First-principles data

Cs2NiPdCoS4 [C2/m, No. 12] | N12 (remark: doubtful: the gap is so narrow that the bands may be crossed or inverted) | calculated electronic band gap 0.1 eV